First-principles data

ordered In<sub>0.5</sub>Ga<sub>0.5</sub>P (space group Fdd2, #43) | PET-OMAD-S+D3(BJ) (machine-learned potential) | energy relative to the Pmn21 ordering -7.140 meV per atom
Ga3PAs2 (space group Pmm2) | WC | energy relative to the Pmn21 ordering 0.391 meV per atom
ordered GeS<sub>0.5</sub>Se<sub>0.5</sub> (space group Cc, #9) | PET-OMat-S (machine-learned potential) (remark: doubtful: it includes the strain energy of another functional's geometry) | energy relative to the Pmn21 ordering -2.063 meV per atom
W2SSe3 (space group P3m1) | optB88-vdW | energy relative to the Pmn21 ordering 5.449 meV per atom
ordered Sn<sub>0.5</sub>Si<sub>0.5</sub>O<sub>2</sub> (space group Cmmm, #65), Pm ordering, 67% unlike pairs | HSE06 hybrid DFT (remark: doubtful: it includes the strain energy of another functional's geometry) | energy relative to the Pmn21 ordering -10.57 meV per atom
YTaO4 (space group Pmma) | DFT (PBEsol) | energy relative to the Pmn21 ordering 162.1 meV per atom
ordered WS<sub>1.5</sub>Se<sub>0.5</sub> (space group Pmc2<sub>1</sub>, #26) | PBE+D3(BJ) | energy relative to the Pmn21 ordering -1.169 meV per atom
Al<sub>3</sub>P<sub>2</sub>As (space group Imm2, #44) | GFN1-xTB (tight binding) | energy relative to the Pmn21 ordering -9.566 meV per atom